Calculated properties

Formula & Space group & Case & Theory & Remark & Result \\
\hline
2H-AlN & - & Mg-on-Al substitution adjacent to a Mg-on-Al substitution, charge 0, spin 1, about Cs symmetry, nucleus: Mg with 4 N at 1.99 to 2.19 Å, part of the defect, 2.19 Å from the atom with the most spin & HSE06 hybrid DFT & - & ²⁵Mg NQCC 20.7 MHz; quadrupolar asymmetry parameter η$_{Q}$ 0.04; net unpaired spin inside the atomic Voronoi polyhedron 0.024 electrons; integrated s spin density inside the atomic PAW sphere -0.003 electrons; PAW-sphere p spin population of the atom 0.007 electrons; d-orbital spin population in the atom's PAW sphere 0.005 electrons \\
theta-Al$_{2}$O$_{3}$ & - & F-on-O substitution adjacent to interstitial H, charge +1, spin 1/2, on the O site with 3 Al at a mean 1.83 Å, about C1 symmetry, nucleus: O with 3 Al at 1.73 to 1.84 Å, 2.51 Å from the atom with the most spin & HSE06 hybrid DFT & this charge is never the stable one & a$_{iso}$(¹⁷O) -37.8 MHz; ¹⁷O dipolar hyperfine coupling T (A∥ = a$_{iso}$ + 2T) -7.81 MHz; nuclear quadrupole coupling constant of ¹⁷O 3.53 MHz; quadrupolar asymmetry parameter η$_{Q}$ 0.28; net unpaired spin inside the atomic Voronoi polyhedron 0.046 electrons; integrated s spin density inside the atomic PAW sphere 0.004 electrons \\
rock-salt PbSe & Fm-3m & C on Se's site, in the growth that favours it most, with chemical potentials relative to the elements of 0 eV for C and -1.33 eV for Se & r2SCAN+rVV10 with HSE06 band edges & not checked against measurements & formation energy in the -2 charge state with the Fermi level at the valence band maximum 4.86 eV; defect formation energy with E$_{F}$ halfway between the VBM and CBM 4.14 eV \\
ZrCl$_{4}$/4H-SiC(11$\bar{2}$0) (bare) & - & molecular adsorption, coverage 0.93 nm⁻² & r2SCAN+rVV10 & - & Bader charge on the adsorbate (net, positive for electron loss) -0.35 e; vacuum level shift upon adsorption -0.16 eV \\
aqueous cleavage of the Si-O bond of Si(OH)F2-OH by F⁻ with NH4⁺ & - & microsolvated by 3 additional H2O, c(preassociated etchant) = 1 mol/L, associative path & ωB97M-V/SMD//B3LYP-D4 & this method missed its lab check & gas-phase electronic energy component of the Gibbs free energy of activation at 25 °C 50.5 kJ mol⁻¹; ΔΔG‡_solv (continuum model, 25 °C) 20.5 kJ mol⁻¹; ZPE contribution to ΔG‡ at 25 °C -15.3 kJ mol⁻¹; thermal correction to ΔH‡ at 25 °C (ZPE not included) -0.1 kJ mol⁻¹; entropic component of the activation free energy (−TΔS, 25 °C) -0.1 kJ mol⁻¹ \\
O_i near the SiO$_{2}$/4H-SiC(1$\bar{1}$00) interface & - & in 4H-SiC at 1.8 Å from interface 2, charge-dependent bonding: 1 C + 1 Si (+2), 3 Si (-2) & HSE06 hybrid DFT & one site in one model; shallow levels aren't counted; includes a wider rearrangement of the stack; the defect moves or rebonds away from this site & stable charge state across the 4H-SiC band gap 0.00 e \\
Si dangling-bond defect with one Si-O and two Si-Si back bonds near the interface between the HfO$_{2}$/SiO$_{2}$ gate dielectric and Si(001) (model 2) & - & 0.5 Å into the Si from interface 1, the upper (001) face of Si against SiO2, total charge 0, reaction: Si• + H2O → Si-OH + H & r2SCAN meta-GGA & one path at one site in one model; the released atom ends up bonded, not free; not checked against measurements & energy of the initial state with respect to the neutral dangling bond plus free H$_{2}$O -0.33 eV; TS energy referenced to the separated reactants, neutral dangling bond and gas-phase H$_{2}$O 0.05 eV; final-state energy on the reaction path, measured from the unreacted neutral dangling bond and isolated H$_{2}$O -2.02 eV \\
amorphous SiO$_{2}$ with 4.1×10¹⁴ OH/cm² & - & reaction O-H* + O-TiI3* → (O)2TiI2* + HI (later ligand exchange; following O-H* + TiI4 → O-TiI3* + HI; the grafted Ti is bonded to one O and one OH of the surface), periodic surface cell, 1.45 nm² & RPBE//r2SCAN+rVV10 & r2SCAN+rVV10 missed its lab check on barriers; one patch of a glass that a learned potential made & E$_{act}$ 0.36 eV; E$_{a}$,rev (from adsorbed products) 0.45 eV \\
clean monoclinic ZrO$_{2}$($\bar{1}$11) slab & - & F atom (bonded to Si; F-Si 1.58 Å) of intact adsorbed SiF4, at a coverage of 0.75/nm² & r2SCAN on r2SCAN+rVV10 geometries & at best metastable, as a reacted form is lower & F Bader charge (ground state) -0.82 e; Bader atomic charge q(F) in the core-hole final state, hole charge counted 0.01 e; number of electrons gained by the adsorbate on core-hole formation from Bader analysis, which overestimates the charge transfer 0.15 \\
interstitial hydrogen in amorphous indium aluminum zinc oxide (In:Al:Zn = 3:1:2) & - & mean of the values at the individual sites & HSE06 (relaxed in HSE06) & a learned potential made the glass; not checked against measurements; in r2SCAN it would probably ionise first at some sites; a larger cell would probably lower r2SCAN's barrier at most sites & lowest activation energy for one-step transfer of H from metal to oxygen forming OH, charge -1 1.15 eV \\
(10$\bar{1}$6) symmetric tilt boundary about the [1$\bar{2}$10] axis in hexagonal close-packed Zr & - & - & RPBE & the same calculation in r2SCAN missed its lab check & excess energy of the grain boundary per unit area 0.669 J/m² \\
zinc blende SiGe & - & Se-on-Si substitution, an ordered alloy, charge +1, spin 1/2, about Td symmetry, nucleus: Ge with 4 Si at 2.40 Å, 3.78 Å from the atom with the most spin, mean of 12 alike & PBEsol on HSE06 geometries & the isotropic part lacks core polarization & a$_{iso}$(⁷³Ge) -6.80 MHz; ⁷³Ge axial hyperfine parameter b (defined by A∥ = a + 2b) -0.26 MHz \\
a shorted capacitor of polar (Pca21) ZrO2 (001) between W(110) electrodes & - & 8 cation planes thick, bcc W strained to fit the film, abrupt single-domain model, polarization counted from cubic fluorite, with 1/2 O removed and 1/2 N added for each outermost cation at its top interface, polarized away from the top interface & RPBE on r2SCAN+rVV10 geometries & not checked against measurements & out-of-plane electric field E$_{z}$ inside the film (negative if antiparallel to P) 2.4 MV/cm \\
clean silver (111) surface & - & ordered monolayer of the alcohol C12H26O (R-OH → RO* + ½ H2, R = dodecyl), 4.63 molecules/nm², 1 per cell & BEEF-vdW on rev-vdW-DF2 geometries & not checked against measurements & monolayer formation energy per molecule from the uncoated substrate and the vapor (negative values favorable) -0.27 eV; work function of the surface without the monolayer 4.65 eV \\
beta-Ga$_{2}$O$_{3}$ & C2/m & Sn-on-Ga substitution adjacent to a Zn-on-Ga substitution, lowest-energy structure taken separately for each charge & DD-r2SCAN & not checked against measurements & lowest eigenvalue of the elastic dipole tensor in charge state 0 (positive for lattice expansion) 10.4 eV; P$_{2}$ (q = 0), elastic dipole tensor eigenvalue with P$_{1}$ ≤ P$_{2}$ ≤ P$_{3}$ (positive for expansion) 12.2 eV; P$_{1}$ in the 0 charge state (elastic dipole principal values ordered P$_{1}$ ≥ P$_{2}$ ≥ P$_{3}$, positive for dilatation of the crystal) 13.2 eV \\
InGaZnO$_{4}$ & P2/m & W-on-In substitution adjacent to an O interstitial, cation-ordered structure, In site coordinated by 6 O, average distance 2.19 Å, total magnetic moment 1 μB for q = +2 and 0 μB for q = +1, metastable configuration for q = +2 & DD-r2SCAN & one charge is never the lowest (negative U); such values missed their lab check & vertical emission energy for recombination of a conduction band electron with the defect in charge state +2 1.15 eV; vertical hole photoionization energy of the defect in charge state +2 2.93 eV \\